DFT (PBEsol) predicts that GaAlPSb (Pmm2, orthorhombic) has a S-wave velocity of the polycrystalline material of 2.954 km/s and an elastic Debye temperature θD of 337.5 K. DFT (PBEsol) predicts that the indium gallium aluminum arsenide InGaAl4As6 (P3m1, trigonal) has a S-wave velocity of the polycrystalline material of 2.879 km/s and an elastic Debye temperature θD of 332.6 K. DFT (PBEsol) predicts that BiSbO4 (P1, triclinic) has a S-wave velocity of the polycrystalline material of 2.512 km/s and an elastic Debye temperature θD of 348.9 K. PET-OMAD-S (machine-learned potential) gives Pt4Pd5Au3 (Cm) a S-wave velocity of the polycrystalline material of 1.632 km/s and an elastic Debye temperature θD of 221.6 K. HSE06 hybrid DFT gives RbKNaRhH6 (P3m1, trigonal) a S-wave velocity of the polycrystalline material of 1.927 km/s and an elastic Debye temperature θD of 245.0 K. DFT (PBEsol) predicts that SbRuF6 (R-3, rhombohedral) has a S-wave velocity of the polycrystalline material of 1.873 km/s and an elastic Debye temperature θD of 247.1 K. r2SCAN meta-GGA gives the scandium copper tin sulfide ScCuSnS3 (P2_1/m, monoclinic) a S-wave velocity of the polycrystalline material of 2.447 km/s and an elastic Debye temperature θD of 298.4 K. SevenNet-l3i5 (machine-learned potential) predicts that HfZr2Ta3Mn6 (Cmmm) has a S-wave velocity of the polycrystalline material of 1.475 km/s and an elastic Debye temperature θD of 200.3 K. HSE12s gives the cobalt nickel boride CoNiB2 (Amm2, orthorhombic) a S-wave velocity of the polycrystalline material of 4.486 km/s and an elastic Debye temperature θD of 759.5 K. HSE06 hybrid DFT predicts that AlB2P2Sb (P3m1, trigonal) has a S-wave velocity of the polycrystalline material of 4.618 km/s and an elastic Debye temperature θD of 594.6 K. PET-OMat-S (machine-learned potential) predicts that intermetallic Y3ZrCo6Al2 (R3m, rhombohedral) has a S-wave velocity of the polycrystalline material of 2.594 km/s and an elastic Debye temperature θD of 346.7 K. PET-OMAD-S (machine-learned potential) predicts that Tl2ZrCl4IBr (Cm, monoclinic) has a S-wave velocity of the polycrystalline material of 0.883 km/s and an elastic Debye temperature θD of 94.52 K. DFT (PBEsol) gives KPS2 (P-3m1, trigonal) a S-wave velocity of the polycrystalline material of 3.539 km/s and an elastic Debye temperature θD of 425.1 K. SevenNet-l3i5 (machine-learned potential) predicts that Sr2Pt2Si3Ge3 (C2, monoclinic) has a S-wave velocity of the polycrystalline material of 1.815 km/s and an elastic Debye temperature θD of 224.1 K. PET-OMAD-S (machine-learned potential) gives the yttrium tantalum vanadium oxide Y2TaVO8 (I-4m2, tetragonal) a S-wave velocity of the polycrystalline material of 2.932 km/s and an elastic Debye temperature θD of 408.9 K. DFT (PBEsol) gives Ta3Ti2CN4 (P3m1, trigonal) a S-wave velocity of the polycrystalline material of 4.062 km/s and an elastic Debye temperature θD of 615.4 K.